{"formula": "tetragonal Zn5Cu4", "sg": "I4/mmm", "case": "-1% biaxial strain parallel to (001)", "xc": "r2SCAN", "strain perpendicular to the (001) plane [%]": 1.717}
{"formula": "NbSbO5", "sg": "P4/nmm", "case": "on the lattice of NbVO5", "xc": "sX-LDA", "calculated lowest direct bandgap [eV]": 4.181}
{"formula": "orthorhombic Co2Cr", "sg": "Cmcm", "xc": "r²SCAN+rVV10", "remark": "doubtful: a missing or small moment may come from starting with too little spin, or none", "formation energy from the elements [eV per atom]": 0.3}
{"formula": "orthorhombic Ag5PO4F2", "sg": "Amm2", "case": "-1.5% [100] uniaxial strain", "xc": "HSE06", "average volume per atom [Å³ per atom]": 15}
{"formula": "MgSnCl6", "sg": "P312", "xc": "PBEsol", "remark": "without LO-TO splitting", "highest optical phonon frequency at Γ [cm^-1]": 297}
{"formula": "rhombohedral Cd3Mg2Se3Te2", "sg": "R3m", "case": "-3% biaxial strain parallel to (10-10)", "xc": "PBEsol", "E(ε) − E(0) [meV atom⁻¹]": 11.13, "half-trace of the in-plane stress tensor (compression negative) [GPa]": -1.905}
{"formula": "rhombohedral Nb4SiC5", "sg": "R3m", "xc": "MS1", "remark": "doubtful: it includes the strain energy of another functional's geometry", "formation energy from the elements [eV per atom]": 0.5}
{"formula": "Y2AuMg", "sg": "Fm-3m", "case": "+1% biaxial strain in the (111) plane", "xc": "PET-OMat-S (machine-learned potential)", "average volume per atom [Å³ per atom]": 25}